S2 Se4 Sn2 V1 (Cm, No. 8), under biaxial strain of +0.75% in the (001) plane by PBE+D3(BJ) → lattice constant a 19.73 Å, lattice constant b 3.668 Å, lattice constant c 5.620 Å, density 5.458 g/cm³, mean distance to the nearest neighbour 2.553 Å, shortest distance from V to its first shell of neighbours 2.395 Å
Bi1 Ga1 In1 Sb1 (R3m, No. 160) by r²SCAN → density of states within about 0.4 eV of the Fermi level 0.085 states/eV per atom
Al1 Co2 Ni1 (C2/m, No. 12) by PET-OMat-S (machine-learned potential) → bulk modulus 167 GPa
Al4 Co2 Ni1 Pt1 (P4/mmm, No. 123) by MACE-MPA-0 (machine-learned potential) → volume 12.4 Å³/atom